Calculated properties

| Compound | Space group | Case | Functional | Remark | Result | experiment |
|---|---|---|---|---|---|---|
| C15 NbCo2 | Fd-3m | - | GGA-PBEsol | - | bulk modulus 261 GPa | - |
| BaPbAu2As2 | P-3m1 | on the lattice of BaCaAu2As2 | EV93 | - | density of states within about 0.2 eV of the Fermi level 0.117 states/eV per atom | - |
| Rb2VCl2Br4 | I4/mmm | spins parallel | rMS-RPBEl | - | volume 38.1 Å³/atom | - |
| Nb8CuNi3Al12 | R-3m | - | PET-OMat-S (machine-learned potential) | - | formation energy -0.48 eV/atom | - |
| Ni2CoCuIn8 | P422 | - | GGA-PBEsol | - | lowest optical phonon at the zone centre (negative if imaginary) 58.80 cm⁻¹ | - |
| LaHg2Al | Fm-3m | - | r²SCAN | - | volume 24.4 Å³/atom | - |
| CaIn2Bi2 | P6_3/mmc | - | r²SCAN+rVV10 | - | computed band gap 0.00 eV | - |
| Cr5Ir | P4/mmm | - | MACE-MPA-0 (machine-learned potential) | - | formation energy 0.03 eV/atom | - |
| SnMo3S2Se6 | P3m1 | - | LDA | - | computed band gap 0.00 eV | - |
| ReNi2Pd2Cu3 | P4mm | - | PET-OMat-S (machine-learned potential) | - | bulk modulus 180 GPa | - |
| Ge3Si | C2/m | +1% uniaxial strain along [100] | Tersoff (force field) | - | energy relative to the unstrained cell 1.071 meV/atom; uniaxial stress, positive in tension 1.564 GPa | - |
| In2NP | P3m1 | P3m1 order with 12% unlike pairs | LDA | doubtful: it includes the strain energy of another functional's geometry | formation energy -0.12 eV/atom | - |
| Hf2Cu2SnSiAs2 | P-4m2 | - | HSE | - | formation energy -0.52 eV/atom | - |
| TiFe2In | P4/mmm | - | r²SCAN+SOC | doubtful | magnetic moment 0.69 μB/atom | - |
| Ga2AlP3 | Cm | +2% biaxial strain in the (010) plane | r²SCAN | - | electron effective mass 0.29 m_e | - |
| Mg2ScMoO6 | C2/m | - | GGA-PBEsol | - | mean distance from the Mg site to its 5 nearest neighbours 2.115 Å | - |
| SrN6 | P2_1/m | - | GGA-PBEsol | - | static dielectric constant 7.6 | SrN6 (Fddd): static permittivity 8.3 |
| Ga2BAs2Sb | P3m1 | - | PET-OMAD-S (machine-learned potential) | - | elastic constant C44 25.84 GPa; Poisson's ratio (Hill average) 0.294; Vickers hardness (empirical estimate) 5.231 GPa; longitudinal speed of sound in a polycrystal 4.636 km/s; transverse speed of sound in a polycrystal 2.503 km/s; elastic Debye temperature 300.9 K | - |
| tetragonal tungsten bronze K2LaNb5O15 | P4/mbm | - | DD-PBE0 | - | computed smallest direct gap 3.871 eV | - |
| AgCu4S4 | P-3m1 | - | PET-OMat-S (machine-learned potential) | without LO-TO splitting | highest zone-center phonon 428 cm-1 | - |
| Mg4Zn3O7 | R-3m | at 8 GPa | rigid-ion Morse (force field) | - | volume 9.0 Å³/atom | - |
| Nb2TiMo | P4/mmm | - | r²SCAN | - | density of states within about 0.2 eV of the Fermi level 1.273 states/eV per atom; mean Fermi velocity 3.990 10⁵ m/s | - |
| Cr6Al2GaB6 | C2/m | - | OFR2 | - | computed band gap 0.00 eV | - |
| Y2RuZnC | P4/mmm | +2% biaxial strain in the (100) plane, other dimensions held | r²SCAN+rVV10+SOC | - | computed band gap 0.00 eV | - |